amorphous SiO2 with 4.1 OH per nm², reaction O-H* + Si3H8 → O-SiH(SiH3)2* + H2, 1.45 nm² cell / rev-vdW-DF2//r2SCAN+rVV10 (remark: not checked against measurements; one patch of a glass that a learned potential made; the slab has a lower form) / E(adsorbed products) − E(separated reactants) -1.02 eV / reaction energy to the fully separated products, referenced to the separated reactants -0.97 eV / desorption energy E_des of the gas-phase product 0.05 eV
the reaction Ir(cyclo[CCH2CH2CHCHCH2CH2CH])(Cp)* → Ir(Cp)* + cyclo[CCH2CH2CHCHCH2CH2CH]* on Ir(211) / RPBE//rev-vdW-DF2 (remark: this method puts whole depositions too far uphill) / energy of reaction with all species adsorbed separately -1.04 eV
breakdown of CH3CH(CH3)NC(CH3)NC(CH)CH3 already adsorbed on Al/Ni-terminated NiAl(110) into CH3CH(CH3)NCCH3* and CH3C(CH)N* / RPBE//rev-vdW-DF2 (remark: not checked against measurements) / energy of reaction with all species adsorbed separately 0.16 eV
bare Cu(111), reaction HfCl4 → HfCl3* + Cl* at a full inhibitor layer of CF3COOH (bound by CF3COOH → C2O2F3* + ½ H2; 6.1 per nm²), less one molecule per cell,, 1.48 nm² cell / rev-vdW-DF2//r2SCAN+rVV10 (remark: not checked against measurements; the inhibitors move aside, over an unknown barrier) / E(adsorbed products) − E(separated reactants) -0.98 eV